Compound; Symmetry; System; Functional; Remark; Top optical phonon [cm⁻¹]
tetragonal Ta₅W; P4/mmm, #123; -; DFT-PBEsol; without LO-TO splitting; 181
LaYO3; P3m1; -0.75% biaxial strain in the (0001) plane; DFT-r2SCAN; without LO-TO splitting; 492
SrNi2Al3; P6/mmm; -; DFT-r2SCAN; without LO-TO splitting; 392
Zn2PbSiN4; Pm; -; DFT-PBEsol; without LO-TO splitting; 864